First-principles data

ZrPd$_3$Au$_2$ (Cmmm) | r2SCAN meta-GGA | DOS at the Fermi level (SOC included): 0.33 per eV per atom
SrAg5Sn2 (Immm) | r2SCAN meta-GGA | DOS at the Fermi level (SOC included): 0.38 per eV per atom
LaIr2Zn2B (P4/mmm) | r2SCAN meta-GGA | DOS at the Fermi level (SOC included): 0.19 per eV per atom | cohesive energy with SOC: 4.91 eV/atom
LaPtSnSi (P2$_1$/m) | r2SCAN meta-GGA | DOS at the Fermi level (SOC included): 0.34 per eV per atom
Ta$_4$GeC$_2$S (P-6m2) | r2SCAN meta-GGA | DOS at the Fermi level (SOC included): 0.39 per eV per atom
YIrZn$_2$ (Pnma) | r2SCAN meta-GGA | DOS at the Fermi level (SOC included): 0.44 per eV per atom | cohesive energy with SOC: 3.93 eV/atom
Hf2CrSi2 (P4/mbm) | r2SCAN meta-GGA | DOS at the Fermi level (SOC included): 0.60 per eV per atom | cohesive energy with SOC: 5.61 eV/atom
Sr$_2$RhAuAl$_4$ (Amm2) | r2SCAN meta-GGA | DOS at the Fermi level (SOC included): 0.44 per eV per atom
Y$_2$Au$_4$Al$_3$ (Cmce) | r2SCAN meta-GGA | DOS at the Fermi level (SOC included): 0.34 per eV per atom
La8Sn5Te (I-4) | r2SCAN meta-GGA | DOS at the Fermi level (SOC included): 0.69 per eV per atom
Sc5CoPt2In2 (P4/mbm) | r2SCAN meta-GGA | DOS at the Fermi level (SOC included): 0.60 per eV per atom
AuSc$_6$Se$_5$ (C2/m) | r2SCAN meta-GGA | DOS at the Fermi level (SOC included): 0.33 per eV per atom